Calculated properties

(110) MgAgAs-type PtTiGe surface by r²SCAN → surface energy 2.13 J/m2
(01-12) AlAuS2 surface [No. 166] by r²SCAN+rVV10 → surface energy 0.55 J/m2
(0001) Zr3CdSe3S4 surface [No. 148] by r²SCAN+rVV10 → surface energy 0.14 J/m2
(210) Os8Ti5Ge3 surface [No. 221] by r²SCAN → surface energy 3.06 J/m2
Tl3ZnCl5 [I4/mcm], (001) surface by r²SCAN+rVV10 → surface energy 0.32 J/m2
(112) AlPt5Zr surface [No. 123] by PBEsol → surface energy 2.06 J/m2
(001) PbCaS2 surface [No. 141] by r²SCAN+rVV10 → surface energy 0.51 J/m2
LuAuAl2 [P4/mmm], (100) surface by PBEsol (remark: perhaps lowered by a distortion) → surface energy 1.32 J/m2
CsCuWTe4 [I-4], (130) surface by r²SCAN+rVV10 → surface energy 0.27 J/m2
HgBe3I6 [R-3], (13-41) surface by r²SCAN+rVV10 (remark: perhaps lowered by a distortion) → surface energy 0.21 J/m2
(110) GaRhCoSc surface [No. 216] by r²SCAN → surface energy 1.76 J/m2
NaNbO2 [P63/mmc], (0001) surface by r²SCAN (remark: may be polar) → surface energy 1.92 J/m2
(10-2) Au15GdSe16 surface [No. 10] by r²SCAN+rVV10 → surface energy 0.72 J/m2
(13-41) W6CaO12 surface [No. 148] by r²SCAN → surface energy 1.44 J/m2
(211) SnAlLaBaO6 surface [No. 216] by r²SCAN → surface energy 1.34 J/m2
(11-24) ZnAuZr surface [No. 194] by r²SCAN → surface energy 1.54 J/m2